PET-OMAD-S (machine-learned potential) gives Sn4As3P (space group Pm-3m) a shear modulus (Hill average) of 33.18 GPa, a Young's modulus (Hill average) of 86.51 GPa, a highest zone-centre vibration of the computed cell of 164.5 cm⁻¹, an energy of mixing from SnP and SnAs in the Fm-3m structure of 8.206 meV/atom, a Poisson's ratio (Hill average) of 0.304 and a longitudinal speed of sound in a polycrystal of 4.199 km/s.
DFT-PBE gives TaNiAl2 (space group I-4m2) (remark: doubtful: it includes the strain energy of another functional's geometry) an energy of formation of -0.20 eV/atom.